## Ni2IrPt2 (space group P63/mmc)
r²SCAN results
remark: the magnetic order is undecided
net magnetization: 0.00 μ_B/atom